DFT results

compound, space group, system, method, remark, result
V2Sc2O7, "C2/m, monoclinic", "S_O defect (2-fold site), 14.3% S doping", HSE, -, computed energy separation between the highest filled and lowest empty states 1.239 eV; net spin magnetic moment per cell 2 μ_B; maximum spin magnetic moment on a single atom 0.920 μ_B
15R-SiC, -, "Ir_Si defect (site 2 of 5), site fraction 1/20", DFT-LDA, -, computed energy separation between the highest filled and lowest empty states 0.000 eV
AlGa2Sb3, "P31m, trigonal", "Pb_Al defect, site fraction 1/6", DFT-LDA, -, computed energy separation between the highest filled and lowest empty states 0.000 eV
ordered Ag2Se0.25Te0.75, "P1, triclinic", "V_Ag[0] defect (next to 3 Ag, 1 Se and 3 Te), calculated in a cell of 24 atoms", r²SCAN+D3(BJ)+SOC, -, computed energy separation between the highest filled and lowest empty states 0.000 eV
NbLiO3, "Pm, monoclinic", "N_O defect (2-fold site), site fraction 1/18", N12, -, computed energy separation between the highest filled and lowest empty states 0.510 eV
Sn2Ge9Si, "P3m1, trigonal", "Sb_Sn defect (site 1 of 2), site fraction 1/8", HSE, -, computed energy separation between the highest filled and lowest empty states 0.000 eV
FeSnMgF6, "C2, monoclinic", "V_F[0] defect (site 1 of 3), calculated in a cell of 27 atoms", HSE03, -, computed energy separation between the highest filled and lowest empty states 1.764 eV; net spin magnetic moment per cell 11 μ_B; maximum spin magnetic moment on a single atom 3.557 μ_B
ordered HfS0.75Se1.25, "P3m1, trigonal", "Sb_Se defect (site 4 of 5), site fraction 1/20", HSE06+D3(BJ), "doubtful: a missing or small moment may come from starting with too little spin, or none", computed energy separation between the highest filled and lowest empty states 0.000 eV; net spin magnetic moment per cell 0.000 μ_B; maximum spin magnetic moment on a single atom 0.000 μ_B
CaHCl2, "P-1, triclinic", "Te_Cl defect (site 1 of 2), site fraction 1/20", ωB97X, -, computed energy separation between the highest filled and lowest empty states 6.114 eV; net spin magnetic moment per cell 1 μ_B; maximum spin magnetic moment on a single atom 0.568 μ_B
ordered MoS0.5Te1.5, "P-6m2, hexagonal", "S_i[0] defect, calculated in a cell of 48 atoms", GAM, -, computed energy separation between the highest filled and lowest empty states 0.000 eV
Ni3PtO6, "R3, rhombohedral", "Au_Ni defect (site 3 of 3), site fraction 1/12", r²SCAN, -, computed energy separation between the highest filled and lowest empty states 0.000 eV
ZrHf4S4Se6, -, "Sb_Se defect (site 4 of 6) in a sheet, 16.7% Sb doping", r²SCAN+rVV10, -, computed energy separation between the highest filled and lowest empty states 0.000 eV
GaLaGe, "P3m1, trigonal", "V_Ge[0] defect, calculated in a cell of 24 atoms", HSE, -, computed energy separation between the highest filled and lowest empty states 0.000 eV
Sn4AuK3, "Pmmn, orthorhombic", "V_Au[0] defect, calculated in a cell of 32 atoms", WC, -, computed energy separation between the highest filled and lowest empty states 0.000 eV
In7NAs6, "R3m, rhombohedral", "V_In[0] defect (site 1 of 7), calculated in a cell of 42 atoms", GGA-PBEsol, doubtful: it relaxed to a cell whose proportions differ from the given one's by over 8%, computed energy separation between the highest filled and lowest empty states 0.000 eV
H6AlO4Br, "C2/c, monoclinic", "Te_Br defect, site fraction 1/4", DD-r²SCANH, -, computed energy separation between the highest filled and lowest empty states 3.807 eV; net spin magnetic moment per cell 1 μ_B; maximum spin magnetic moment on a single atom 0.608 μ_B
AgKF4, "I4/mcm, tetragonal", "V_Ag[0] defect, calculated in a cell of 24 atoms", DD-r²SCANH, -, computed energy separation between the highest filled and lowest empty states 3.253 eV; net spin magnetic moment per cell 3 μ_B; maximum spin magnetic moment on a single atom 0.649 μ_B
AlSr2GeAs, "P-1, triclinic", "Si_Ge defect, site fraction 1/6", GGA-PBEsol, -, computed energy separation between the highest filled and lowest empty states 0.076 eV
stannite CdCu2GeSe4, -, "I_Se defect, site fraction 1/16", WC, -, computed energy separation between the highest filled and lowest empty states 0.000 eV
W2S2SeTe, "P3m1, trigonal", "Po_Te defect (site 1 of 2), site fraction 1/8", MN12-SX, -, computed energy separation between the highest filled and lowest empty states 0.000 eV
Mo3CsS3, "P6_3/m, hexagonal", -, SOGGA, -, computed energy separation between the highest filled and lowest empty states 0.000 eV
In5GaSb6, P1, -, optB88-vdW, -, computed energy separation between the highest filled and lowest empty states 0.000 eV
chalcopyrite SnZnSb2, -, "Ge_Sn defect, site fraction 1/10", GGA-PBEsol, -, computed energy separation between the highest filled and lowest empty states 0.000 eV
ordered Sn0.125Ge0.3125Si0.5625, "P1, triclinic", "Mg_Sn defect (next to 2 Ge and 2 Si), site fraction 1/4", HSE, -, computed energy separation between the highest filled and lowest empty states 0.000 eV